Simulation summary

Crystal  Symmetry  Method  Result
orthorhombic LiNpS₄Sb  Imma, No. 74  r2SCAN+rVV10  splitting between the top valence band and the next same-spin band 0.31 eV
tetragonal F₁₀Fr₄Mn₃  I4/mmm, No. 139  r2SCAN+U  splitting between the top valence band and the next same-spin band 0.00 eV
orthorhombic FrMnCmSe₃  Cmcm, No. 63  r2SCAN+rVV10  splitting between the top valence band and the next same-spin band 0.00 eV
hexagonal Cl₄GdH₂La  P6̄m2, No. 187  r2SCAN+rVV10  splitting between the top valence band and the next same-spin band 0.16 eV
CoAlW2O8  P-1  r2SCAN+U  splitting between the top valence band and the next same-spin band 0.12 eV
KMnBi  P4/nmm  r2SCAN+rVV10  splitting between the top valence band and the next same-spin band 0.00 eV
monoclinic FeK₂O₃  C2/c, No. 15  r2SCAN+U  splitting between the top valence band and the next same-spin band 0.40 eV
tetragonal Br₂FGaMn  P4/mmm, No. 123  r2SCAN+U  splitting between the top valence band and the next same-spin band 0.38 eV
maricite-type sodium iron phosphate  -  r2SCAN+U  splitting between the top valence band and the next same-spin band 0.00 eV
monoclinic Cs₃GdO₈P₂  P2₁, No. 4  r2SCAN meta-GGA  splitting between the top valence band and the next same-spin band 0.00 eV; energy distance to the opposite-spin VBM 0.03 eV
monoclinic Gd₂KNbO₆  C2/m, No. 12  r2SCAN meta-GGA  splitting between the top valence band and the next same-spin band 0.16 eV
monoclinic MnO₃Zn₂  Cc, No. 9  r2SCAN+U  splitting between the top valence band and the next same-spin band 0.00 eV
trigonal Br₆CsLiNp  P3̄1c, No. 163  r2SCAN+rVV10  splitting between the top valence band and the next same-spin band 0.00 eV
tetragonal BaMnF₄ (barium manganese fluoride)  I4/mcm, No. 140  r2SCAN+U  splitting between the top valence band and the next same-spin band 1.52 eV
monoclinic Pb₃S₆Tl₂U  C2/m, No. 12  r2SCAN+rVV10  splitting between the top valence band and the next same-spin band 0.00 eV
monoclinic Cu₂MnSe₂SnTe₂  C2, No. 5  r2SCAN+rVV10  splitting between the top valence band and the next same-spin band 0.03 eV